First-principles data

crystal; system; theory; remark; stable charge with the Fermi level at the VBM of GaN [e]; stable charge with the Fermi level at the CBM of GaN [e]
Ga dangling bond with three N back-bonds and added CH3 near the Si3N4 interface on the polar faces of GaN; 0.6 Å into the GaN from interface 1, the Ga face, (0001), of GaN against Si3N4; HSE; "one site in one model; shallow levels aren't counted; a lower structure may be missing; the carrier is trapped on other atoms nearby; its depth differs with its charge"; 1; 0.00
Al vacancy near the heterointerface of Al0.25Ga0.75N grown pseudomorphically on GaN(0001); 4.2 Å into the Al0.25Ga0.75N from interface 1, the Ga face, (0001), of GaN against Al0.25Ga0.75N, at a site bonded to 4 N; r²SCAN; "one site in one model; shallow levels aren't counted; the defect moves or rebonds away from this site"; 3; -3
vacant Ga site near the interface of pseudomorphic Al0.5Ga0.5N on GaN(0001); 6.2 Å into the GaN from interface 1, the Ga face, (0001), of GaN against Al0.5Ga0.5N, at a site bonded to 4 N; r²SCAN; "one site in one model; shallow levels aren't counted; the defect moves or rebonds away from this site"; 3; -3
a Ga dangling bond (backed by three N) with added Br near the interface of SiO2 on the polar faces of GaN; 0.7 Å into the GaN from interface 1, the Ga face, (0001), of GaN against SiO2; HSE; "one site in one model; shallow levels aren't counted; a lower structure may be missing; the passivant also bonds to other atoms; the passivant doesn't stay bonded at the defect; the defect moves or rebonds away from this site"; 2; 0.00